DFT results

Crystal; Symmetry; Theory; Result
AgMnO2; C2/m; hybrid DFT (HSE06); maximum absolute local magnetic moment on Mn (atomic-sphere integration) 3.34 μB
Li5FeBr8; Cmmm; hybrid DFT (HSE06); "maximum absolute local magnetic moment on Fe (atomic-sphere integration) 4.08 μB; maximum absolute local magnetic moment on Br (atomic-sphere integration) 0.10 μB"
BaMnCl4; I41/amd; hybrid DFT (HSE06); maximum absolute local magnetic moment on Mn (atomic-sphere integration) 4.34 μB
Bi6AtO12; R-3; hybrid DFT (HSE06); maximum absolute local magnetic moment on O (atomic-sphere integration) 0.13 μB
Cr2W3O12; R-3; hybrid DFT (HSE06); maximum absolute local magnetic moment on Cr (atomic-sphere integration) 2.42 μB
Bi2PdAuO6; P21/c; hybrid DFT (HSE06); "maximum absolute local magnetic moment on Pd (atomic-sphere integration) 0.54 μB; maximum absolute local magnetic moment on O (atomic-sphere integration) 0.11 μB"
NaRh2O4; Pnma; hybrid DFT (HSE06); "maximum absolute local magnetic moment on Rh (atomic-sphere integration) 0.29 μB; maximum absolute local magnetic moment on O (atomic-sphere integration) 0.27 μB"
NiSeO4; Cmcm; hybrid DFT (HSE06); maximum absolute local magnetic moment on Ni (atomic-sphere integration) 1.73 μB
Rb2VCl4F; P4/mmm; hybrid DFT (HSE06); maximum absolute local magnetic moment on V (atomic-sphere integration) 1.56 μB
Tl2CuCrBr6; Fm-3m; hybrid DFT (HSE06); maximum absolute local magnetic moment on Cr (atomic-sphere integration) 3.02 μB
Mn(NH2SO3)2·4H2O; P21/c; hybrid DFT (HSE06); maximum absolute local magnetic moment on Mn (atomic-sphere integration) 4.29 μB
CaV4O10; Pmm2; hybrid DFT (HSE06); maximum absolute local magnetic moment on V (atomic-sphere integration) 0.70 μB